* MoO adsorbed on Mo(321): optB88-vdW//rev-vdW-DF2 (remark: the same calculation in rev-vdW-DF2 missed its lab check) E_form (ref. Mo(s), H₂O(g), H₂(g)) -1.58 eV
* adsorbed CH₃C(CH)O on Ru(0001): optB88-vdW//rev-vdW-DF2 (remark: the same calculation in rev-vdW-DF2 missed its lab check) formation energy referenced to gas-phase CH₄, H₂O and H₂ 2.02 eV
* V_O defect in amorphous InGaZnO₄ generated with a cooling rate of 270 K/ps, site average, EF at the conduction-band edge, referenced to ½O₂: HSE06 (remark: a learned potential made the glass; not checked against measurements) defect formation energy, q = +2 3.29 eV